First-principles data

With HSEsol, we obtain for La2SbH3 (P-3m1) a total magnetic moment per atom of 0.00 μB/atom.